Relaxed structures from a DFT study of Ni(tmeda)Cl2 adsorbed on Ni/Si-terminated NiSi(111) precovered with 2.6 N(CH3)2 per nm²

They can include metastable forms and reference structures, such as a clean host or a free molecule. Learned potentials proposed many of the starting structures, and made any amorphous part.

A slab (C14Cl2H40N6Ni57Si64, net moment 1 μB), relaxed in rev-vdW-DF2 with the first 68 atoms held:
183
Lattice="12.7812 0 0 -2.3901 12.0786 0 0 0 30" pbc="T T F"
Si 12.391 1.375 6
Si 5.402 4.395 6
Si 11.195 7.415 6
Si 4.207 10.434 6
Ni 7.761 0.351 6.214
Ni 0.773 3.371 6.214
Ni 6.566 6.391 6.214
Ni -0.422 9.41 6.214
Si 2.795 2.331 6.349
Si 8.588 5.351 6.349
Si 1.6 8.37 6.349
Si 7.393 11.39 6.349
Si 8.068 2.721 6.425
Si 1.08 5.741 6.425
Si 6.873 8.76 6.425
Si -0.115 11.78 6.425
Ni 10.09 1.681 6.56
Ni 3.102 4.701 6.56
Ni 8.895 7.721 6.56
Ni 1.907 10.74 6.56
Si 5.46 0.657 6.774
Si 11.253 3.677 6.774
Si 4.265 6.697 6.774
Si 10.058 9.716 6.774
Ni 4.741 2.824 7.511
Ni 10.534 5.844 7.511
Ni 3.546 8.863 7.511
Ni 9.339 11.883 7.511
Ni 1.213 1.257 7.78
Ni 7.007 4.277 7.78
Ni 0.018 7.296 7.78
Ni 5.811 10.316 7.78
Si 7.483 0.404 8.517
Si 0.494 3.424 8.517
Si 6.288 6.443 8.517
Si -0.701 9.463 8.517
Ni 8.646 2.4 8.731
Ni 1.658 5.42 8.731
Ni 7.451 8.439 8.731
Ni 0.463 11.459 8.731
Si 10.668 1.36 8.866
Si 3.16 1.75 8.942
Si 3.68 4.379 8.866
Si 8.953 4.77 8.942
Si 9.473 7.399 8.866
Si 1.965 7.789 8.942
Si 2.485 10.419 8.866
Si 7.758 10.809 8.942
Ni 5.182 0.71 9.077
Ni 10.975 3.73 9.077
Ni 3.987 6.749 9.077
Ni 9.78 9.769 9.077
Si 6.345 2.706 9.291
Si -0.643 5.725 9.291
Si 5.15 8.745 9.291
Si -1.838 11.765 9.291
Ni -0.167 1.853 10.028
Ni 5.627 4.873 10.028
Ni -1.362 7.892 10.028
Ni 4.432 10.912 10.028
Ni 9.087 0.286 10.296
Ni 2.099 3.305 10.296
Ni 7.892 6.325 10.296
Ni 0.903 9.345 10.296
Si 8.368 2.453 11.033
Si 1.38 5.472 11.033
Si 7.173 8.492 11.033
Si 0.185 11.512 11.033
Ni 9.517 4.463 11.249
Ni 8.334 10.495 11.208
Ni 3.735 1.445 11.263
Ni 2.549 7.482 11.286
Si 5.767 0.379 11.413
Si 11.029 0.785 11.444
Si 11.55 3.399 11.418
Si 4.572 6.425 11.438
Si 10.341 9.421 11.432
Si 2.856 9.843 11.407
Si 4.032 3.824 11.46
Si 9.827 6.837 11.459
Ni 6.057 2.735 11.576
Ni -0.934 5.763 11.566
Ni 4.893 8.784 11.594
Ni -2.126 11.794 11.58
Si 1.442 1.713 11.747
Si 0.25 7.75 11.75
Si 7.22 4.746 11.76
Si 6.036 10.787 11.779
Ni 7.705 0.901 12.645
Ni 0.717 3.901 12.581
Ni -0.496 9.929 12.565
Ni 9.954 2.327 12.828
Ni 6.402 6.991 12.819
Ni 1.733 11.361 12.827
Ni 2.947 5.34 12.904
Ni 8.726 8.389 12.871
Si 8.041 10.5 13.533
Si 3.36 1.347 13.627
Si 9.196 4.339 13.639
Si 2.173 7.396 13.648
Ni 3.262 9.461 13.59
Ni 11.526 0.455 13.655
Ni 4.487 3.413 13.665
Ni 10.327 6.465 13.654
Ni 1.047 1.566 13.907
Si 6.43 2.349 13.93
Ni 6.836 4.59 13.932
Si -0.522 5.36 13.905
Ni -0.162 7.633 13.917
Si 3.654 11.865 13.924
Si 11.904 2.811 13.975
Si 10.691 8.857 14.027
Ni 5.636 10.747 13.978
Si -1.738 11.372 13.953
Si 4.844 5.723 14.094
Si 5.195 8.455 14.103
Si 8.157 6.51 14.186
Si 9.348 0.594 14.328
Si 2.273 3.574 14.321
Si 1.065 9.626 14.295
N 5.632 9.463 15.623
H 7.739 9.217 15.767
H 1.491 11.963 15.941
N 1.964 3.817 16.042
H 1.946 5.926 16.004
N 0.898 9.942 16.01
N 9.303 0.861 16.063
H 3.55 9.604 16.064
H 7.21 0.81 16.249
H 11.377 0.669 16.358
Cl 4.844 6.116 16.422
Cl 8.214 6.569 16.416
H 0.34 7.953 16.423
C 6.878 9.469 16.399
H 1.893 1.75 16.481
C 1.553 5.092 16.598
H 0.444 5.186 16.636
C 4.519 9.641 16.58
C 1.145 11.21 16.664
C 8.092 1.242 16.75
C 10.508 1.167 16.813
H 7.952 2.346 16.777
H 10.73 2.257 16.836
H 7.032 10.48 16.815
C 1.554 2.711 16.896
C 0.495 8.909 16.947
H 5.761 2.465 17.049
H 0.451 2.66 17
H 4.251 3.401 16.998
H 4.618 10.618 17.084
H 0.225 11.594 17.148
H 6.818 8.738 17.222
H 4.549 8.838 17.34
H -0.459 9.173 17.449
H 1.921 11.105 17.453
H 1.928 5.198 17.635
Ni 6.68 5.312 17.574
C 4.97 2.906 17.666
H 1.268 8.765 17.73
H 8.108 0.864 17.794
H 10.401 0.815 17.858
H 1.982 2.834 17.91
H 9.781 4.912 17.851
H 4.453 2.106 18.235
H 9.043 3.364 18.311
N 5.554 3.905 18.589
H 3.786 5.043 18.639
C 9.314 4.36 18.676
H 7.106 2.543 18.93
H 9.064 6.951 18.931
N 8.106 5.08 19.133
C 4.46 4.548 19.345
C 6.504 3.251 19.515
H 10.039 4.254 19.507
C 8.512 6.386 19.691
H 3.894 3.791 19.925
H 4.856 5.307 20.031
H 7.618 6.957 19.976
C 7.399 4.29 20.167
H 5.963 2.668 20.287
H 9.16 6.25 20.579
H 6.797 4.986 20.769
H 8.12 3.804 20.854

A slab (C14Cl2H40N6Ni57Si64), relaxed in rev-vdW-DF2 with the first 68 atoms held:
183
Lattice="12.7812 0 0 -2.3901 12.0786 0 0 0 30" pbc="T T F"
Si 12.391 1.375 6
Si 5.402 4.395 6
Si 11.195 7.415 6
Si 4.207 10.434 6
Ni 7.761 0.351 6.214
Ni 0.773 3.371 6.214
Ni 6.566 6.391 6.214
Ni -0.422 9.41 6.214
Si 2.795 2.331 6.349
Si 8.588 5.351 6.349
Si 1.6 8.37 6.349
Si 7.393 11.39 6.349
Si 8.068 2.721 6.425
Si 1.08 5.741 6.425
Si 6.873 8.76 6.425
Si -0.115 11.78 6.425
Ni 10.09 1.681 6.56
Ni 3.102 4.701 6.56
Ni 8.895 7.721 6.56
Ni 1.907 10.74 6.56
Si 5.46 0.657 6.774
Si 11.253 3.677 6.774
Si 4.265 6.697 6.774
Si 10.058 9.716 6.774
Ni 4.741 2.824 7.511
Ni 10.534 5.844 7.511
Ni 3.546 8.863 7.511
Ni 9.339 11.883 7.511
Ni 1.213 1.257 7.78
Ni 7.007 4.277 7.78
Ni 0.018 7.296 7.78
Ni 5.811 10.316 7.78
Si 7.483 0.404 8.517
Si 0.494 3.424 8.517
Si 6.288 6.443 8.517
Si -0.701 9.463 8.517
Ni 8.646 2.4 8.731
Ni 1.658 5.42 8.731
Ni 7.451 8.439 8.731
Ni 0.463 11.459 8.731
Si 10.668 1.36 8.866
Si 3.16 1.75 8.942
Si 3.68 4.379 8.866
Si 8.953 4.77 8.942
Si 9.473 7.399 8.866
Si 1.965 7.789 8.942
Si 2.485 10.419 8.866
Si 7.758 10.809 8.942
Ni 5.182 0.71 9.077
Ni 10.975 3.73 9.077
Ni 3.987 6.749 9.077
Ni 9.78 9.769 9.077
Si 6.345 2.706 9.291
Si -0.643 5.725 9.291
Si 5.15 8.745 9.291
Si -1.838 11.765 9.291
Ni -0.167 1.853 10.028
Ni 5.627 4.873 10.028
Ni -1.362 7.892 10.028
Ni 4.432 10.912 10.028
Ni 9.087 0.286 10.296
Ni 2.099 3.305 10.296
Ni 7.892 6.325 10.296
Ni 0.903 9.345 10.296
Si 8.368 2.453 11.033
Si 1.38 5.472 11.033
Si 7.173 8.492 11.033
Si 0.185 11.512 11.033
Ni 8.319 10.501 11.249
Ni 3.728 1.442 11.254
Ni 9.521 4.461 11.258
Ni 2.53 7.481 11.26
Si 5.764 0.376 11.424
Si 11.026 0.792 11.449
Si 11.559 3.395 11.434
Si 4.557 6.405 11.441
Si 10.344 9.427 11.42
Si 4.032 3.815 11.46
Si 9.83 6.824 11.458
Si 2.842 9.845 11.462
Ni 6.053 2.739 11.569
Ni -0.927 5.754 11.568
Ni 4.855 8.764 11.565
Ni -2.125 11.794 11.573
Si 1.427 1.727 11.769
Si 7.229 4.74 11.763
Si 0.244 7.754 11.764
Si 6.021 10.78 11.78
Ni 7.705 0.9 12.64
Ni 6.497 6.938 12.611
Ni -0.492 9.944 12.578
Ni 0.705 3.922 12.666
Ni 9.926 2.341 12.839
Ni 8.732 8.375 12.839
Ni 1.74 11.391 12.836
Ni 2.941 5.366 12.858
Ni 11.505 0.417 13.641
Si 3.362 1.367 13.621
Si 9.171 4.404 13.64
Si 2.168 7.425 13.646
Si 7.965 10.43 13.605
Ni 4.504 3.455 13.664
Ni 10.316 6.485 13.658
Ni 3.288 9.505 13.681
Ni 1.033 1.592 13.939
Si 6.45 2.38 13.898
Ni 6.832 4.646 13.937
Si -0.519 5.425 13.913
Ni -0.158 7.686 13.94
Si 5.225 8.395 13.936
Si -1.723 11.404 13.943
Si 11.854 2.776 13.979
Si 4.883 5.838 14.011
Si 10.668 8.863 13.973
Ni 5.644 10.668 13.962
Si 3.686 11.861 13.952
Si 9.335 0.593 14.308
Si 2.327 3.603 14.335
Si 8.105 6.631 14.304
Si 1.073 9.681 14.335
N 9.194 0.682 16.037
N 8.036 6.918 16.035
H 7.635 8.99 15.995
N 0.811 10.069 16.015
H 1.97 11.838 16.022
H 7.495 1.941 16.114
N 2.218 3.74 16.084
H 0.228 4.445 16.226
H 4.175 2.977 16.332
H 8.454 11.474 16.345
H 3.13 7.866 16.385
H -0.283 8.311 16.435
H 8.38 4.885 16.502
C 8.186 8.253 16.595
H 9.253 8.566 16.647
C 1.27 11.287 16.665
C 8.219 1.457 16.787
C 0.997 3.956 16.841
H 2.891 6.13 16.803
C 10.13 -0.001 16.923
C 3.257 3.141 16.914
C 8.533 5.884 16.936
H 5.452 7.354 16.923
C -0.058 9.295 16.879
H 0.414 11.953 16.895
Cl 4.742 9.857 17
H 9.616 6.008 17.149
H -1.024 9.81 17.062
H 0.575 3.006 17.227
C 2.862 7.167 17.187
H 2.93 2.172 17.34
H 8.726 2.257 17.364
H 10.711 0.738 17.509
H 7.669 0.81 17.493
H 1.849 7.404 17.533
H 5.094 5.748 17.635
H 7.771 8.286 17.617
H 1.805 11.052 17.603
H 7.188 11.424 17.621
H 1.198 4.612 17.71
H 3.504 3.809 17.762
C 5.159 6.832 17.839
H 7.992 5.925 17.899
H 0.428 9.139 17.864
N 3.839 7.335 18.299
H 5.907 7.022 18.62
Ni 3.882 9.24 18.888
H 3.047 5.544 19.165
C 3.423 6.532 19.482
H 1.464 7.412 19.641
Cl 4.103 11.259 19.653
H 1.065 9.605 20.033
H 4.314 6.362 20.103
C 2.376 7.301 20.245
N 2.895 8.666 20.53
C 1.752 9.541 20.886
H 2.128 10.543 21.113
H 2.095 6.788 21.184
H 4.695 7.989 21.443
C 3.845 8.643 21.67
H 1.22 9.121 21.759
H 4.218 9.661 21.823
H 3.334 8.28 22.581

A slab (C14Cl2H40N6Ni57Si64), relaxed in rev-vdW-DF2 with the first 68 atoms held:
183
Lattice="12.7812 0 0 -2.3901 12.0786 0 0 0 30" pbc="T T F"
Si 12.391 1.375 6
Si 5.402 4.395 6
Si 11.195 7.415 6
Si 4.207 10.434 6
Ni 7.761 0.351 6.214
Ni 0.773 3.371 6.214
Ni 6.566 6.391 6.214
Ni -0.422 9.41 6.214
Si 2.795 2.331 6.349
Si 8.588 5.351 6.349
Si 1.6 8.37 6.349
Si 7.393 11.39 6.349
Si 8.068 2.721 6.425
Si 1.08 5.741 6.425
Si 6.873 8.76 6.425
Si -0.115 11.78 6.425
Ni 10.09 1.681 6.56
Ni 3.102 4.701 6.56
Ni 8.895 7.721 6.56
Ni 1.907 10.74 6.56
Si 5.46 0.657 6.774
Si 11.253 3.677 6.774
Si 4.265 6.697 6.774
Si 10.058 9.716 6.774
Ni 4.741 2.824 7.511
Ni 10.534 5.844 7.511
Ni 3.546 8.863 7.511
Ni 9.339 11.883 7.511
Ni 1.213 1.257 7.78
Ni 7.007 4.277 7.78
Ni 0.018 7.296 7.78
Ni 5.811 10.316 7.78
Si 7.483 0.404 8.517
Si 0.494 3.424 8.517
Si 6.288 6.443 8.517
Si -0.701 9.463 8.517
Ni 8.646 2.4 8.731
Ni 1.658 5.42 8.731
Ni 7.451 8.439 8.731
Ni 0.463 11.459 8.731
Si 10.668 1.36 8.866
Si 3.16 1.75 8.942
Si 3.68 4.379 8.866
Si 8.953 4.77 8.942
Si 9.473 7.399 8.866
Si 1.965 7.789 8.942
Si 2.485 10.419 8.866
Si 7.758 10.809 8.942
Ni 5.182 0.71 9.077
Ni 10.975 3.73 9.077
Ni 3.987 6.749 9.077
Ni 9.78 9.769 9.077
Si 6.345 2.706 9.291
Si -0.643 5.725 9.291
Si 5.15 8.745 9.291
Si -1.838 11.765 9.291
Ni -0.167 1.853 10.028
Ni 5.627 4.873 10.028
Ni -1.362 7.892 10.028
Ni 4.432 10.912 10.028
Ni 9.087 0.286 10.296
Ni 2.099 3.305 10.296
Ni 7.892 6.325 10.296
Ni 0.903 9.345 10.296
Si 8.368 2.453 11.033
Si 1.38 5.472 11.033
Si 7.173 8.492 11.033
Si 0.185 11.512 11.033
Ni 8.319 10.502 11.249
Ni 3.727 1.442 11.254
Ni 9.521 4.461 11.258
Ni 2.529 7.482 11.261
Si 5.763 0.376 11.424
Si 11.026 0.792 11.449
Si 11.559 3.396 11.434
Si 4.555 6.405 11.44
Si 10.343 9.427 11.42
Si 4.031 3.816 11.46
Si 9.83 6.824 11.46
Si 2.842 9.845 11.463
Ni 6.052 2.74 11.569
Ni -0.928 5.755 11.569
Ni 4.854 8.765 11.565
Ni -2.125 11.794 11.572
Si 1.427 1.728 11.769
Si 7.23 4.74 11.761
Si 0.244 7.755 11.765
Si 6.021 10.78 11.779
Ni 7.704 0.9 12.639
Ni 6.496 6.937 12.608
Ni -0.493 9.945 12.577
Ni 0.704 3.924 12.668
Ni 9.925 2.341 12.839
Ni 8.73 8.375 12.84
Ni 1.74 11.393 12.835
Ni 2.94 5.367 12.858
Ni 11.504 0.418 13.641
Si 3.361 1.368 13.622
Si 9.17 4.404 13.64
Si 2.166 7.428 13.647
Si 7.964 10.431 13.605
Ni 4.502 3.456 13.665
Ni 10.313 6.486 13.662
Ni 3.286 9.507 13.683
Ni 1.032 1.594 13.94
Si 6.447 2.378 13.898
Ni 6.829 4.644 13.934
Si -0.519 5.428 13.916
Ni -0.159 7.69 13.942
Si 5.223 8.394 13.935
Si -1.724 11.405 13.942
Si 11.852 2.777 13.977
Si 4.882 5.84 14.014
Si 10.665 8.864 13.972
Ni 5.644 10.667 13.962
Si 3.686 11.862 13.952
Si 9.334 0.593 14.307
Si 2.325 3.605 14.337
Si 8.098 6.631 14.303
Si 1.07 9.687 14.336
N 9.193 0.686 16.035
N 8.011 6.919 16.033
H 7.634 8.996 15.988
N 0.799 10.088 16.012
H 1.975 11.846 16.019
H 7.516 1.973 16.107
N 2.218 3.748 16.085
H 0.199 4.366 16.225
H 4.204 3.066 16.332
H 8.438 11.461 16.349
H 3.102 7.905 16.391
H -0.317 8.344 16.436
H 8.315 4.882 16.506
C 8.169 8.253 16.594
H 9.239 8.553 16.66
C 1.257 11.309 16.654
C 8.227 1.474 16.782
C 0.995 3.934 16.847
H 2.859 6.173 16.82
C 3.281 3.195 16.915
C 8.477 5.879 16.942
C -0.087 9.329 16.873
H 0.403 11.987 16.86
C 7.73 12.073 16.924
H 5.414 7.392 16.962
H -1.05 9.856 17.041
Cl 4.712 9.896 17.006
H 9.557 5.985 17.174
C 2.824 7.213 17.195
H 2.995 2.215 17.345
H 0.623 2.978 17.267
H 8.744 2.263 17.366
H 10.708 0.727 17.511
H 7.661 0.834 17.483
H 1.806 7.45 17.525
H 7.743 8.29 17.612
H 1.772 11.082 17.606
H 7.17 11.426 17.622
H 1.173 4.627 17.693
H 5.049 5.796 17.692
H 3.502 3.875 17.761
H 7.92 5.928 17.896
C 5.111 6.883 17.881
H 0.386 9.178 17.864
N 3.785 7.391 18.319
H 5.85 7.084 18.668
Ni 3.828 9.301 18.89
H 2.973 5.612 19.192
C 3.35 6.602 19.504
H 1.394 7.493 19.631
Cl 4.049 11.327 19.639
H 0.999 9.691 20.004
H 4.232 6.433 20.138
C 2.298 7.383 20.248
N 2.82 8.748 20.527
C 1.677 9.632 20.864
H 2.057 10.634 21.084
H 2.003 6.879 21.187
H 4.608 8.072 21.464
C 3.758 8.73 21.676
H 1.136 9.221 21.736
H 4.134 9.749 21.824
H 3.236 8.377 22.585

A slab (C14Cl2H40N6Ni57Si64, net moment 0.5 μB), relaxed in rev-vdW-DF2 with the first 68 atoms held:
183
Lattice="12.7812 0 0 -2.3901 12.0786 0 0 0 30" pbc="T T F"
Si 12.391 1.375 6
Si 5.402 4.395 6
Si 11.195 7.415 6
Si 4.207 10.434 6
Ni 7.761 0.351 6.214
Ni 0.773 3.371 6.214
Ni 6.566 6.391 6.214
Ni -0.422 9.41 6.214
Si 2.795 2.331 6.349
Si 8.588 5.351 6.349
Si 1.6 8.37 6.349
Si 7.393 11.39 6.349
Si 8.068 2.721 6.425
Si 1.08 5.741 6.425
Si 6.873 8.76 6.425
Si -0.115 11.78 6.425
Ni 10.09 1.681 6.56
Ni 3.102 4.701 6.56
Ni 8.895 7.721 6.56
Ni 1.907 10.74 6.56
Si 5.46 0.657 6.774
Si 11.253 3.677 6.774
Si 4.265 6.697 6.774
Si 10.058 9.716 6.774
Ni 4.741 2.824 7.511
Ni 10.534 5.844 7.511
Ni 3.546 8.863 7.511
Ni 9.339 11.883 7.511
Ni 1.213 1.257 7.78
Ni 7.007 4.277 7.78
Ni 0.018 7.296 7.78
Ni 5.811 10.316 7.78
Si 7.483 0.404 8.517
Si 0.494 3.424 8.517
Si 6.288 6.443 8.517
Si -0.701 9.463 8.517
Ni 8.646 2.4 8.731
Ni 1.658 5.42 8.731
Ni 7.451 8.439 8.731
Ni 0.463 11.459 8.731
Si 10.668 1.36 8.866
Si 3.16 1.75 8.942
Si 3.68 4.379 8.866
Si 8.953 4.77 8.942
Si 9.473 7.399 8.866
Si 1.965 7.789 8.942
Si 2.485 10.419 8.866
Si 7.758 10.809 8.942
Ni 5.182 0.71 9.077
Ni 10.975 3.73 9.077
Ni 3.987 6.749 9.077
Ni 9.78 9.769 9.077
Si 6.345 2.706 9.291
Si -0.643 5.725 9.291
Si 5.15 8.745 9.291
Si -1.838 11.765 9.291
Ni -0.167 1.853 10.028
Ni 5.627 4.873 10.028
Ni -1.362 7.892 10.028
Ni 4.432 10.912 10.028
Ni 9.087 0.286 10.296
Ni 2.099 3.305 10.296
Ni 7.892 6.325 10.296
Ni 0.903 9.345 10.296
Si 8.368 2.453 11.033
Si 1.38 5.472 11.033
Si 7.173 8.492 11.033
Si 0.185 11.512 11.033
Ni 3.758 1.444 11.246
Ni 9.526 4.438 11.213
Ni 8.319 10.511 11.227
Ni 2.534 7.486 11.267
Si 2.866 9.847 11.348
Si 5.825 0.434 11.395
Si 11.549 3.385 11.415
Si 4.554 6.409 11.421
Si 10.339 9.432 11.425
Si 11.024 0.79 11.458
Si 4.051 3.792 11.452
Si 9.818 6.822 11.492
Ni 6.087 2.752 11.575
Ni -0.954 5.744 11.552
Ni 4.898 8.799 11.625
Ni -2.124 11.806 11.567
Si 1.467 1.704 11.741
Si 7.233 4.765 11.765
Si 6.021 10.832 11.832
Si 0.209 7.749 11.857
Ni 0.733 3.892 12.567
Ni 6.48 6.969 12.59
Ni -0.528 9.944 12.623
Ni 1.756 11.376 12.721
Ni 9.943 2.338 12.849
Ni 2.935 5.317 12.827
Ni 8.749 8.413 12.842
Ni 7.641 1.002 12.851
Ni 3.24 9.431 13.524
Si 3.455 1.376 13.623
Si 9.19 4.372 13.603
Si 2.195 7.366 13.605
Si 8.067 10.505 13.587
Ni 11.54 0.492 13.667
Ni 4.547 3.467 13.666
Ni 10.343 6.51 13.738
Si 3.68 11.742 13.819
Ni 1.095 1.623 13.911
Si 11.924 2.831 13.945
Ni 6.858 4.675 13.933
Si -0.547 5.343 13.889
Si -1.709 11.455 13.923
Si 4.877 5.783 14.007
Si 5.038 8.202 14.038
Ni -0.084 7.675 14.132
Si 10.64 8.917 14.146
Ni 5.676 10.628 14.051
Si 8.138 6.566 14.165
Si 1.109 9.739 14.213
Si 6.448 2.419 14.332
Si 2.328 3.595 14.316
Si 9.364 0.614 14.398
N 5.524 9.074 15.584
H 7.587 8.607 15.692
N 2.102 3.874 16.026
Ni 10.87 7.734 16.022
N 9.357 0.902 16.121
N 6.321 2.211 16.082
H 3.067 5.75 16.091
H 3.484 9.501 16.055
H 5.513 0.256 16.168
H 10.819 2.425 16.157
Cl 0.982 10.646 16.151
H 1.138 2.016 16.327
H 9.363 4.724 16.343
C 6.695 8.624 16.335
H 7.081 4.136 16.416
Cl 0.401 7.414 16.404
C 4.397 9.15 16.547
H 5.375 11.664 16.477
H 8.856 10.045 16.616
C 5.46 1.221 16.697
H 4.394 1.53 16.687
H 6.526 7.607 16.744
H 10.398 10.911 16.729
C 10.319 1.718 16.833
C 2.745 4.945 16.766
C 1.599 2.832 16.908
H 11.695 4.581 16.851
C 8.534 0.137 17.032
C 6.55 3.342 16.96
H 8.35 6.001 17.042
H 4.198 8.154 16.986
C 9.189 5.321 17.247
H 6.868 9.31 17.18
H 11.108 1.112 17.326
H 5.6 3.774 17.334
H 3.631 4.578 17.324
C 9.702 10.26 17.275
H 4.655 9.844 17.364
H 2.41 2.396 17.526
H 2.039 5.387 17.491
H 9.803 2.303 17.619
H 0.833 3.238 17.597
N 10.402 6.073 17.583
H 6.748 11.487 17.613
H 5.758 1.043 17.746
N 10.4 9.015 17.658
H 8.035 0.804 17.759
H 7.153 3.039 17.839
C 11.486 5.101 17.797
H 8.573 8.014 17.936
H -0.611 10.131 17.888
H 8.914 4.642 18.08
H -0.382 5.621 18.107
H 9.342 10.794 18.179
C 9.506 8.177 18.492
C -1.207 9.42 18.466
H 11.198 4.356 18.567
H -0.563 8.565 18.692
C 10.16 6.849 18.816
H 11.122 7.011 19.319
H 9.251 8.715 19.43
H -1.55 9.897 19.405
H 9.522 6.277 19.52

A slab (C14Cl2H40N6Ni57Si64), relaxed in rev-vdW-DF2 with the first 68 atoms held:
183
Lattice="12.7812 0 0 -2.3901 12.0786 0 0 0 30" pbc="T T F"
Si 12.391 1.375 6
Si 5.402 4.395 6
Si 11.195 7.415 6
Si 4.207 10.434 6
Ni 7.761 0.351 6.214
Ni 0.773 3.371 6.214
Ni 6.566 6.391 6.214
Ni -0.422 9.41 6.214
Si 2.795 2.331 6.349
Si 8.588 5.351 6.349
Si 1.6 8.37 6.349
Si 7.393 11.39 6.349
Si 8.068 2.721 6.425
Si 1.08 5.741 6.425
Si 6.873 8.76 6.425
Si -0.115 11.78 6.425
Ni 10.09 1.681 6.56
Ni 3.102 4.701 6.56
Ni 8.895 7.721 6.56
Ni 1.907 10.74 6.56
Si 5.46 0.657 6.774
Si 11.253 3.677 6.774
Si 4.265 6.697 6.774
Si 10.058 9.716 6.774
Ni 4.741 2.824 7.511
Ni 10.534 5.844 7.511
Ni 3.546 8.863 7.511
Ni 9.339 11.883 7.511
Ni 1.213 1.257 7.78
Ni 7.007 4.277 7.78
Ni 0.018 7.296 7.78
Ni 5.811 10.316 7.78
Si 7.483 0.404 8.517
Si 0.494 3.424 8.517
Si 6.288 6.443 8.517
Si -0.701 9.463 8.517
Ni 8.646 2.4 8.731
Ni 1.658 5.42 8.731
Ni 7.451 8.439 8.731
Ni 0.463 11.459 8.731
Si 10.668 1.36 8.866
Si 3.16 1.75 8.942
Si 3.68 4.379 8.866
Si 8.953 4.77 8.942
Si 9.473 7.399 8.866
Si 1.965 7.789 8.942
Si 2.485 10.419 8.866
Si 7.758 10.809 8.942
Ni 5.182 0.71 9.077
Ni 10.975 3.73 9.077
Ni 3.987 6.749 9.077
Ni 9.78 9.769 9.077
Si 6.345 2.706 9.291
Si -0.643 5.725 9.291
Si 5.15 8.745 9.291
Si -1.838 11.765 9.291
Ni -0.167 1.853 10.028
Ni 5.627 4.873 10.028
Ni -1.362 7.892 10.028
Ni 4.432 10.912 10.028
Ni 9.087 0.286 10.296
Ni 2.099 3.305 10.296
Ni 7.892 6.325 10.296
Ni 0.903 9.345 10.296
Si 8.368 2.453 11.033
Si 1.38 5.472 11.033
Si 7.173 8.492 11.033
Si 0.185 11.512 11.033
Ni 8.322 10.5 11.248
Ni 3.721 1.443 11.252
Ni 9.522 4.456 11.252
Ni 2.528 7.484 11.265
Si 5.744 0.367 11.426
Si 11.554 3.388 11.436
Si 4.553 6.411 11.433
Si 10.343 9.425 11.42
Si 11.025 0.788 11.475
Si 4.035 3.811 11.46
Si 9.828 6.824 11.462
Si 2.838 9.849 11.474
Ni 6.057 2.735 11.573
Ni -0.93 5.756 11.572
Ni 4.857 8.781 11.577
Ni -2.133 11.788 11.568
Si 1.424 1.723 11.775
Si 7.228 4.734 11.758
Si 0.244 7.758 11.762
Si 6.038 10.771 11.751
Ni 7.698 0.878 12.571
Ni 0.708 3.925 12.636
Ni 6.496 6.926 12.594
Ni -0.499 9.949 12.596
Ni 8.72 8.375 12.841
Ni 9.926 2.334 12.856
Ni 2.945 5.368 12.854
Ni 1.744 11.396 12.854
Si 3.364 1.375 13.618
Si 9.166 4.404 13.625
Si 7.978 10.448 13.624
Ni 11.487 0.445 13.694
Ni 4.53 3.446 13.651
Ni 10.296 6.484 13.669
Si 2.174 7.422 13.661
Ni 3.298 9.506 13.7
Si 6.458 2.33 13.946
Ni 6.835 4.612 13.929
Si -0.564 5.384 13.926
Ni -0.166 7.66 13.931
Si 5.236 8.382 13.925
Ni 5.639 10.658 13.918
Si -1.739 11.426 13.934
Ni 1.041 1.612 13.951
Si 11.871 2.806 13.99
Si 4.894 5.822 14.006
Si 10.661 8.849 13.954
Si 3.705 11.877 13.986
Si 9.255 0.594 14.314
Si 2.347 3.61 14.3
Si 8.078 6.628 14.302
Si 1.085 9.653 14.337
N 9.013 0.892 16.012
H 9.67 2.896 15.98
N 2.232 3.774 16.022
H 1.178 5.604 16.009
N 7.937 6.906 16.021
H 7.855 9.013 15.961
N 0.813 10.008 16.036
H 1.961 11.781 16.087
H 3.511 2.138 16.395
H 6.006 10.988 16.384
H 7.945 4.845 16.48
H -0.283 8.253 16.474
C 8.183 8.203 16.627
C 1.136 11.296 16.628
H 0.266 11.981 16.62
C 9.36 2.125 16.698
C 1.491 4.814 16.709
H -1.191 9.764 16.746
H 3.637 7.114 16.782
C -0.186 9.296 16.817
C 2.893 2.857 16.949
C 8.206 5.805 16.946
H 9.26 8.358 16.856
H 4.726 8.533 16.874
C 6.205 11.925 16.93
H 0.59 4.409 17.214
H 9.275 5.776 17.243
H 8.493 2.51 17.266
H 5.334 6.883 17.287
C 4.475 7.559 17.335
H 10.193 1.963 17.411
H 7.664 0.134 17.459
H 2.13 5.262 17.497
H 2.149 2.304 17.552
H 3.544 3.418 17.64
H 7.623 8.287 17.575
H 1.451 11.165 17.681
H 6.987 11.731 17.691
H 7.589 5.907 17.854
H 2.28 8.485 17.922
H 0.101 9.299 17.885
H 0.791 7 18.532
H 3.321 9.767 18.565
N 4.075 7.772 18.751
C 2.947 8.744 18.757
H 5.588 9.248 19.014
Cl 5.198 5.05 19.095
H 6.031 7.562 19.492
C 5.238 8.317 19.497
C 0.657 6.843 19.609
Ni 3.421 6.138 19.667
H 0.462 5.78 19.793
H -0.192 7.456 19.964
C 2.237 8.649 20.082
H 1.329 9.277 20.107
N 1.893 7.222 20.341
Cl 2.582 4.336 20.521
H 4.961 8.527 20.537
H 2.891 8.986 20.898
C 1.651 7.054 21.797
H 1.358 6.019 21.991
H 0.855 7.749 22.119
H 2.576 7.271 22.345
